[r2SCAN+rVV10] amorphous SiO2 with 4.1 OH per nm², reaction Mo(MeCp)(CO)2(NO) → Mo(MeCp)(CO)(NO)* + CO (Mo(MeCp)(CO)2(NO) = dicarbonyl(methylcyclopentadienyl)(nitrosyl)molybdenum) at a full inhibitor layer of (dimethylamino)trimethylsilane (bound by SiMe3(NMe2) + H* → SiC3H9* + C2H7N; 2.8 per nm²), less one molecule per cell,, 1.45 nm² cell (remark: an unconfirmed saddle; one patch of a glass that a learned potential made; the slab has a lower form): reacting Mo-O distance at the transition state = 2.53 Å, reacting Mo-C distance at the transition state = 2.96 Å